First-principles data

W7Zn(001) in Cmme, No. 67 by DFT-r2SCAN (remark: on (001), next to Zn) => energy barrier for dissociating gaseous H2 on the surface (r²SCAN) 1.31 eV, energy of the H2 dissociation transition state with the r2SCAN functional 1.31 eV, final-state energy for H2 dissociation onto adjacent sites (r2SCAN) 0.22 eV
BaTiSb2(110) in I-42d, No. 122 by DFT-r2SCAN (remark: on (110), next to Ba and Ti) => energy barrier for dissociating gaseous H2 on the surface (r²SCAN) 0.25 eV, final-state energy for H2 dissociation onto adjacent sites (r2SCAN) -0.23 eV
Mg6Cd4Ti8O9 in P-3m1, (0001) surface by DFT-r2SCAN (remark: on (0001), next to Cd) => energy barrier for dissociating gaseous H2 on the surface (r²SCAN) 1.87 eV, energy of the H2 dissociation transition state with the r2SCAN functional 1.87 eV, final-state energy for H2 dissociation onto adjacent sites (r2SCAN) 1.32 eV
La2NdAlBr3(100) in P4/mmm, No. 123 by DFT-r2SCAN (remark: on the LaNdAlBr side of (100), nearest to Al and Nd) => energy barrier for dissociating gaseous H2 on the surface (r²SCAN) 0.23 eV, r2SCAN activation energy for dissociation of adsorbed H2 0.46 eV, energy of the H2 dissociation transition state with the r2SCAN functional 0.23 eV, final-state energy for H2 dissociation onto adjacent sites (r2SCAN) -0.16 eV
LiPdCuSn(110) in F-43m, No. 216 by DFT-r2SCAN (remark: on (110), next to Cu and Pd) => energy barrier for dissociating gaseous H2 on the surface (r²SCAN) 0.34 eV, r2SCAN activation energy for dissociation of adsorbed H2 0.40 eV, energy of the H2 dissociation transition state with the r2SCAN functional 0.34 eV, final-state energy for H2 dissociation onto adjacent sites (r2SCAN) 0.03 eV
Ni2SnSb(011) in Pmma, No. 51 by DFT-r2SCAN (remark: on (011), nearest to Ni) => energy barrier for dissociating gaseous H2 on the surface (r²SCAN) 0.19 eV
NdMo6S8(10-11) in R-3, No. 148 by DFT-r2SCAN (remark: on (10−11), next to Mo and S) => energy barrier for dissociating gaseous H2 on the surface (r²SCAN) 0.44 eV, r2SCAN activation energy for dissociation of adsorbed H2 0.76 eV, energy of the H2 dissociation transition state with the r2SCAN functional 0.44 eV
Cu6Ge(10-17) in R-3m, No. 166 by DFT-r2SCAN (remark: on (10−17), next to Cu) => energy barrier for dissociating gaseous H2 on the surface (r²SCAN) 0.3 eV, final-state energy for H2 dissociation onto adjacent sites (r2SCAN) -0.69 eV, energy of the H2 dissociation transition state with the r2SCAN functional 0.30 eV
Zr4Hg2C3(0001) in P-3m1, No. 164 by DFT-r2SCAN (remark: on (0001), next to Hg) => energy barrier for dissociating gaseous H2 on the surface (r²SCAN) 0.99 eV, energy of the H2 dissociation transition state with the r2SCAN functional 0.99 eV, final-state energy for H2 dissociation onto adjacent sites (r2SCAN) 0.52 eV
CuNbO3(001) in C2/m, No. 12 by DFT-r2SCAN (remark: on (001), with the saddle 0.09 eV below the gas) => energy barrier for dissociating gaseous H2 on the surface (r²SCAN) 0 eV
Hf3CBi2N(0001) in R3m, No. 160 by DFT-r2SCAN (remark: on the second side of (0001), nearest to Bi) => energy barrier for dissociating gaseous H2 on the surface (r²SCAN) 3.08 eV, energy of the H2 dissociation transition state with the r2SCAN functional 3.08 eV
BiCuS in Pnma, (201) surface by DFT-r2SCAN (remark: on (201), next to Bi and S) => energy barrier for dissociating gaseous H2 on the surface (r²SCAN) 0.99 eV, energy of the H2 dissociation transition state with the r2SCAN functional 0.99 eV, final-state energy for H2 dissociation onto adjacent sites (r2SCAN) 0.69 eV
Pb3SnTe4(110) in Pm-3m, No. 221 by DFT-r2SCAN (remark: on (110), next to Sn and Te) => energy barrier for dissociating gaseous H2 on the surface (r²SCAN) 1.57 eV, energy of the H2 dissociation transition state with the r2SCAN functional 1.57 eV
ZrPtSn in F-43m, (100) surface by the study of a molecule's splitting in DFT (r2SCAN, on a path from the gas that only a learned potential relaxed) (remark: on (100)) => energy barrier for dissociating gaseous H2 on the surface (r²SCAN) 0 eV
Sc5ZrC4(100) in C2/m, No. 12 by the study of a molecule's splitting in DFT (r2SCAN, on a path from the gas that only a learned potential relaxed) (remark: on (100)) => energy barrier for dissociating gaseous H2 on the surface (r²SCAN) 0 eV
Ta2SbSe2 in P21/m, (100) surface by DFT-r2SCAN (remark: on (100), next to Ta) => energy barrier for dissociating gaseous H2 on the surface (r²SCAN) 0.82 eV, r2SCAN activation energy for dissociation of adsorbed H2 1.16 eV, energy of the H2 dissociation transition state with the r2SCAN functional 0.82 eV, final-state energy for H2 dissociation onto adjacent sites (r2SCAN) 0.68 eV
Li4MgO3 in Imm2, (010) surface by DFT-r2SCAN (remark: on (010), nearest to Li and O) => energy barrier for dissociating gaseous H2 on the surface (r²SCAN) 0 eV, r2SCAN activation energy for dissociation of adsorbed H2 0.09 eV, energy of the H2 dissociation transition state with the r2SCAN functional 0.00 eV
Rh6Pd2Zn6Te in P-4m2, (001) surface by the study of a molecule's splitting in DFT (r2SCAN, on a path from the gas that only a learned potential relaxed) (remark: on (001)) => energy barrier for dissociating gaseous H2 on the surface (r²SCAN) 0 eV